lithium peroxide (Li2O2) (space group #187) by DFT (r2SCAN) => O–O nearest-neighbor distance 1.52 Å, first-neighbor distance r(Li–O) 1.94 Å
RbPrSe4 (space group #125) by hybrid DFT (HSE06) (remark: 4f levels left out) => theoretical smallest direct gap 2.13 eV
GaTi5S8 (space group #8) by DFT (r2SCAN) => mean atomic volume 18.8 Å3/atom
ScRh6Ir (space group #123) by DFT (r2SCAN) => Sc 3d projected DOS at the Fermi level (states/eV per Sc atom) 0.32, Rh 4d projected DOS at the Fermi level (states/eV per Rh atom) 0.92, Ir 5d projected DOS at the Fermi level (states/eV per Ir atom) 1.68
Zr4RhCu (space group #97) by DFT (r2SCAN) => λ at the reflectance dip 480 nm, reflectivity at the dip 53 %
Zr2TaMo (space group #99) by DFT (r2SCAN) => imaginary part of the interband dielectric function at 0.5 eV 111, imaginary part of the interband dielectric function at 0.75 eV 63, imaginary part of the interband dielectric function at 1 eV 39, imaginary part of the interband dielectric function at 1.25 eV 27, imaginary part of the interband dielectric function at 1.5 eV 26, imaginary part of the interband dielectric function at 2 eV 22
Y3Ni2Ru (space group #123), ruthenium-99 Mössbauer spectra by DFT (r2SCAN) => Ru isomer shift relative to Ru metal -0.10 mm/s, quadrupole coupling eQV_zz at the Ru site 0.29 mm/s, Vzz(Ru) 3.70 ×10²¹ V/m², Ru-site field-gradient asymmetry parameter 0.00
Nd4Mg3Co2 (space group #10) by DFT (r2SCAN) => ΔHf -0.06 eV atom⁻¹